Calculated properties

LaSnF5 [#15] by DFT (r2SCAN) → mass per unit volume 3.93 g/cm3
NiC2O4 [P21/c] by r2SCAN+U → single-crystal elastic constant C44 74.8 GPa, single-crystal elastic constant C55 45.9 GPa, single-crystal elastic constant C66 38.2 GPa, single-crystal elastic constant C15 25.8 GPa, single-crystal elastic constant C25 3.6 GPa, single-crystal elastic constant C35 6.2 GPa
BaV10O17 [#15] by hybrid DFT (HSE06) → maximum absolute local magnetic moment on V (atomic-sphere integration) 1.49 μB
Zr2IrSi [#11] by DFT (r2SCAN) → mean Bader charge on zirconium atoms 1.63 e, mean Bader charge on iridium atoms -2.27 e, mean Bader charge on silicon atoms -0.98 e